| crystal | space group | theory | calculated onset above band gap [eV] | onset of direct absorption at 10 per μm [eV] | direct absorption at 589 nm [per μm] | efficiency of an ideal solar cell 0.5 μm thick by direct absorption [%] |
|---|---|---|---|---|---|---|
| Cu3VSeS3 | R3m | r2SCAN shifted to the HSE06 gap | 0.54 | 2.61 | 0.00 | 10.3 |